First-principles data

Within r2SCAN+U, Zn₄MnO₅ (R3m) is found to have a K0 of 142 GPa.
Within r2SCAN+rVV10, AsTeO₄Br (Pmn2₁) is found to have a calculated density of 4.30 g/cc and an energy of cohesion of 3.65 eV per atom.
Ti2ReO6 (P21/c) was studied in r2SCAN+U, where its formation enthalpy equals -2.7 eV per atom.
Cd6TcO8 (Fm-3m) was studied in r²SCAN, where its magnetic moment equals 0.0 Bohr magnetons per atom.